Computed values

At the r2SCAN meta-GGA level, Ca₅AuIn₄ (P4/mmm, no. 123) shows a wavelength (dip in reflectance) of 510 nm and a reflectance (dip in reflectance) of 51 %. At the r2SCAN meta-GGA level, Ti₆FeZn (I4/mmm, no. 139) shows a wavelength (dip in reflectance) of 480 nm and a reflectance (dip in reflectance) of 52 %. According to r²SCAN+rVV10, In₅Ga₂Bi₅ (C2/m, no. 12) has a wavelength (dip in reflectance) of 440 nm and a reflectance (dip in reflectance) of 69 %. At the r2SCAN meta-GGA level, NiPd₄Al₅ (P4/mmm, no. 123) shows a wavelength (dip in reflectance) of 510 nm and a reflectance (dip in reflectance) of 24 %. At the r2SCAN meta-GGA level, HfMnRu₂ (P4/mmm, no. 123) shows a wavelength (dip in reflectance) of 540 nm and a reflectance (dip in reflectance) of 49 %. At the r2SCAN meta-GGA level, TiTa₆Nb₅ (Immm, no. 71) shows a wavelength (dip in reflectance) of 540 nm and a reflectance (dip in reflectance) of 44 %. According to r2SCAN meta-GGA, AgNbS₂ (P6₃/mmc, no. 194) has a wavelength (dip in reflectance) of 490 nm and a reflectance (dip in reflectance) of 25 %. According to r2SCAN meta-GGA, ScTiCu₄ZnGa (P4/mmm, no. 123) has a wavelength (dip in reflectance) of 440 nm and a reflectance (dip in reflectance) of 38 %.